DFT results

crystal, symmetry, case, functional, remark, substitution energy [eV]
Pb5SnSSe5, "P1, No. 1", "point defect Sb_Pb (site 4 of 5), site fraction 1/15", DFT (LDA), doubtful: it includes the strain energy of another functional's geometry, 0.88
AsP3, "Cm, No. 8", "point defect Sb_As, site fraction 1/12", optB86b-vdW, doubtful: it includes the strain energy of another functional's geometry, 0.27
triclinic copper tungstate, "P-1, No. 2", "point defect Ta_W, site fraction 1/4", DFT (r2SCAN), not the ground state, -0.83
TiTaAl4, "I-4m2, No. 119", "point defect Sn_Al (next to 8 Al and 4 Ti), site fraction 1/16", r2SCAN+SOC, doubtful: it includes the strain energy of another functional's geometry, 1.09
Ir3In7, "Im-3m, No. 229", "point defect Ru_Ir, site fraction 1/12", BEEF-vdW, "doubtful: the k-mesh, or the interpolation on it, may be too coarse", 0.73
Sr2ZnAl3, "Cm, No. 8", "point defect Ba_Sr (site 2 of 2), site fraction 1/8", WC, doubtful: it includes the strain energy of another functional's geometry, 0.14
CaCuSb, "P6_3/mmc, No. 194", "point defect Bi_Ca, site fraction 1/8", DFT (PBEsol), -, 3.03
A15 niobium-tin, "Pm-3n, No. 223", "vanadium dopant on a Sn site, site fraction 1/8", SCAN+rVV10, doubtful: it includes the strain energy of another functional's geometry, 0.79
V5B2Ge, "Fmmm, No. 69", "point defect Zn_Ge, site fraction 1/4", hybrid DFT (HSE06), -, 2.75
LaPdAgAl2, Cmme, "Zn substituting for Al (5-fold site), 1 in 12", DFT (r2SCAN), -, 0.59
Bi3S4, "R-3m, No. 166", "point defect I_S (3-fold site), site fraction 1/16", r2SCAN+SOC, doubtful: it includes the strain energy of another functional's geometry, 0.16
Zn2SeTe, Cm, "Bi substituting for Te (site 2 of 3), 1 in 9", DFT (r2SCAN), doubtful, 2.14
defect chalcopyrite HgAl2S4, -, "point defect Cd_Al (site 1 of 2), site fraction 1/10", hybrid DFT (HSE06), -, 3.46
K2HF, "P4/mmm, No. 123", "point defect Sr_K (next to 4 F and 2 H), site fraction 1/16", DFT (PBEsol), -, 0.71
Pd9AgSn2, "P4/mmm, No. 123", "point defect Co_Pd (site 2 of 4), site fraction 1/18", DFT (PBEsol), -, 1.10
A15 triniobium aluminide, "Pm-3n, No. 223", "point defect As_Nb, site fraction 1/24", PET-MAD-S 1.6 (machine-learned potential), -, -0.60